Calculated properties

4H-SiC, Co replacing Si (Co_Si), 4H polytype, hexagonal (h) Si site, charge +1, no free-carrier scattering, 1e20 defects/cm³ / HSE06 (partly with r2SCAN force constants) + T-matrix and Boltzmann transport (remark: the same calculation in r2SCAN missed its lab check on dopants that give free carriers; from a small supercell, whose images affect the defect strongly) / mean phonon-defect scattering rate at 2 THz (mass perturbation only) 0.094 ns⁻¹ / mean phonon-defect scattering rate at 3 THz (mass perturbation only) 0.56 ns⁻¹ / mean phonon-defect scattering rate at 4 THz (mass perturbation only) 2.3 ns⁻¹ / mean phonon-defect scattering rate at 6 THz (mass perturbation only) 30 ns⁻¹ / mean phonon-defect scattering rate at 8 THz (mass perturbation only) 110 ns⁻¹ / mean phonon-defect scattering rate at 12 THz (mass perturbation only) 49 ns⁻¹
Sn(NMe2)4 adsorbed on TiN(111), with a full layer of NH in the places of the next N, coverage 1.08 per nm², intact / vdW-DF2 (remark: not checked against measurements; an idealized termination) / energy of adsorption, negative when adsorption is favorable -0.80 eV